Simulation summary

the (110) half-Heusler TaCoSb surface (t_film = 8.4 Å) was studied in GGA-PBE, where its E_surf equals 0.99 J m-2.